r²SCAN+D4 gives boron monoselenide (space group R-3m) a mh* (harmonic average over directions) of 0.561 m_0. MS2 gives NaLiSc2S4 (space group P3m1) (biaxially strained by -4.5% in the (0001) plane) a mh* (harmonic average over directions) of 0.506 m_0. PBEsol predicts that Tl2CaMn2Te4 (space group C2/m) has a mh* (harmonic average over directions) of 0.600 m_0 and a largest on-site spin moment of 3.826 μ_B. SCAN+rVV10 gives delafossite InAgO2 (space group R-3m) (shear strain of +3.38% between the [1-100] and [11-20] directions) (remark: doubtful) a mh* (harmonic average over directions) of 0.870 m_0. PBEsol predicts that Pb3CdTe4 (space group R-3m) (+2.4% biaxial strain in the (0001) plane, other dimensions held) has a mh* (harmonic average over directions) of 0.245 m_0, an E(ε) − E(0) of 11.29 meV atom⁻¹ and an average in-plane stress (σxx + σyy)/2 (tensile > 0) of 2.257 GPa. LDA predicts that Pb2ZnO2Cl2 (space group C2/m) (in the unit cell of Sn2ZnO2Cl2) has a mh* (harmonic average over directions) of 1.041 m_0. GFN1-xTB (tight binding) gives MoW3S8 (space group Imm2) (ε = -1.5% along [100], all other strain components zero) a mh* (harmonic average over directions) of 1.014 m_0. AM05 gives MgPdO3 (space group P63/mmc) a mh* (harmonic average over directions) of 2.152 m_0. EV93 gives lanthanum arsenate (space group I41/amd) (remark: doubtful) a mh* (harmonic average over directions) of 1.880 m_0. rev-vdW-DF2 gives SnGeSe2 (space group Pm) (ε = +1.5% along [010], all other strain components zero) a mh* (harmonic average over directions) of 0.401 m_0, an E(ε) − E(0) of 1.216 meV atom⁻¹ and a uniaxial stress (tension positive) of 1.088 GPa. LDA predicts that CH7N7O4 (space group Pc) (biaxially strained by -1% in the (001) plane) (remark: doubtful) has a mh* (harmonic average over directions) of 4.016 m_0. r2SCAN gives Sn3Zn2CdS3Se3 (space group Cm) a mh* (harmonic average over directions) of 0.489 m_0. r²SCAN+D3(BJ) gives C7H10O5 (space group P21) (at 3 GPa) (remark: doubtful) a mh* (harmonic average over directions) of 6.040 m_0. r2SCAN predicts that Ti3WN6 (space group Cmc21) has a mh* (harmonic average over directions) of 1.300 m_0. HSE06+D3 predicts that CO2 (space group P42/mnm) (at 1 GPa) (remark: doubtful: two programs disagree under rVV10) has a mh* (harmonic average over directions) of 2.630 m_0. r²SCAN+rVV10 predicts that h-BN (space group P63/mmc) (-1.2% uniaxial strain along [1-100]) (remark: doubtful) has a mh* (harmonic average over directions) of 1.010 m_0. PBEsol predicts that Rb2TeCl4Br2 (space group I4/mmm) has a mh* (harmonic average over directions) of 1.266 m_0. r2SCAN gives Sr3In3Ge2NbO14 (space group P321) a mh* (harmonic average over directions) of 4.685 m_0. PBEsol predicts that AuRhO2 (space group R-3m) (shear strain of +5.4% between the [1-100] and [0001] directions) (remark: doubtful: two programs disagree under PBEsol) has a mh* (harmonic average over directions) of 2.135 m_0 and a median of the energy distribution of optical transitions of 2.651 eV. r²SCAN+SOC predicts that ThRhSb (space group F-43m) (remark: doubtful) has a mh* (harmonic average over directions) of 0.244 m_0. PBEsol gives 15R-zinc sulfide (biaxially strained by +3% in the (0001) plane) a mh* (harmonic average over directions) of 0.382 m_0, an E(ε) − E(0) of 15.62 meV atom⁻¹ and an average in-plane stress (σxx + σyy)/2 (tensile > 0) of 4.344 GPa. In experiments on unstrained ZnS (phase not stated), the hole mass is 0.58 m_e (300 K, zincblende and wurtzite not distinguished). rVV10 gives C14H16Cl2N2O6 (space group P-1) (biaxially strained by +1.2% in the (100) plane) a mh* (harmonic average over directions) of 3.564 m_0, an E(ε) − E(0) of 0.183 meV atom⁻¹ and an average in-plane stress (σxx + σyy)/2 (tensile > 0) of 0.260 GPa. rVV10 gives CF3I (space group Cmce) (pressurized to 1 GPa) a mh* (harmonic average over directions) of 1.401 m_0. r2SCAN gives Cs2TlBr3 (space group Immm) (remark: doubtful) a mh* (harmonic average over directions) of 1.426 m_0. LDA predicts that CaTe2O5 (space group C2/c) has a mh* (harmonic average over directions) of 2.002 m_0. r2SCAN predicts that CsNa2Bi (space group R-3m) has a mh* (harmonic average over directions) of 0.179 m_0, a Hill shear modulus of 8.28 GPa, a VRH-averaged elastic modulus E of 19.59 GPa, a c11 of 38.58 GPa and a c12 of 8.48 GPa. r2SCAN predicts that double perovskite Ca2CoTeO6 (FM state) (remark: doubtful) has a mh* (harmonic average over directions) of 6.950 m_0. mBJ gives Ta4Ir5Bi5 (space group I-4) a mh* (harmonic average over directions) of 0.676 m_0. PBEsol gives In2Ga2Al3P7 (space group R3m) a mh* (harmonic average over directions) of 0.293 m_0 and a median of the energy distribution of optical transitions of 4.341 eV. r2SCAN predicts that Cd5Hg3S7Te (space group Cm) has a mh* (harmonic average over directions) of 0.261 m_0. rev-vdW-DF2 predicts that C2ClNO (space group P-1) (at 1.5 GPa) (remark: doubtful) has a mh* (harmonic average over directions) of 3.698 m_0. SG4 predicts that AgAuSiSSe2 (space group P21) has a mh* (harmonic average over directions) of 1.350 m_0.